Calculated properties

Ag2 C3 Cu1 N3 S3 in Cm by HSE → computed lowest direct bandgap 3.577 eV
Zr2PdBi3 in P-4m2 by PET-MAD-S 1.6 (machine-learned potential) (remark: without LO-TO splitting) → highest phonon wavenumber at q = 0 (without LO–TO splitting) 169 1/cm
L12-ordered Au3Cu by r2SCAN+D3(BJ) (remark: doubtful) → near-Fermi-level density of states (DOS, window half-width ≈ 0.2 eV) 0.318 states/eV per atom
Co1 Ge1 Ti1 in P-62m, +1.2% isotropic strain within the (0001) plane by PET-OMat-S (machine-learned potential) → volume per atom 13.9 Å³ per atom
Mg1 Nb1 Pt2 in P4/mmm by optB88-vdW (remark: without LO-TO splitting) → highest phonon wavenumber at q = 0 (without LO–TO splitting) 301 1/cm
NaNO2 in C2 by GGA-PBEsol → lowest optical phonon frequency at Γ (imaginary shown as negative) 47.49 1/cm
SrLaKSSe2 in Cmcm by PET-OMAD-S (machine-learned potential) → lowest optical phonon frequency at Γ (imaginary shown as negative) 30.34 1/cm
IrRhCuGa in F-43m by GGA-PBEsol → E_f -0.25 eV/atom